[r²SCAN+rVV10] 3-layer WSe₂ slab with the stacking sequence AbA BcB AbA, anions in capital letters, lowest plane first, gate-doped equally from both sides, carrier distribution at 300 K, atoms not allowed to move (remark: not checked against measurements): fraction of the 2DEG in layer 1 from the bottom at sheet density ns = 1×10¹³ cm⁻² = 0.31, fraction of the 2DEG in layer 2 from the bottom at sheet density ns = 1×10¹³ cm⁻² = 0.37, fraction of the 2DEG in layer 3 from the bottom at sheet density ns = 1×10¹³ cm⁻² = 0.31, fraction of the 2DEG in layer 1 from the bottom at sheet density ns = 3×10¹³ cm⁻² = 0.34, fraction of the 2DEG in layer 2 from the bottom at sheet density ns = 3×10¹³ cm⁻² = 0.31, fraction of the 2DEG in layer 3 from the bottom at sheet density ns = 3×10¹³ cm⁻² = 0.34